First-principles data

(100) silicon with a 2×1 dimer reconstruction and every dimer atom singly H-terminated, etch step (*Si)2(*SiH)Si• + Br2(g) → (*Si)2(*SiH)SiBr + Br(g) (the dangling bond taking Br from Br2), 1.18 nm² supercell | r2SCAN+rVV10 | length of the new silicon–bromine bond in the reaction product 2.25 angstrom